{"formula": "ordered Ga0.875Al0.125Sb", "sg": "#216", "case": "Ga self-interstitial (Ga_i), under the most favorable growth conditions for the defect", "xc": "r2SCAN+rVV10 with HSE06 band edges", "remark": "further charges may be stable", "defect formation energy at mid-gap [eV]": 1.67}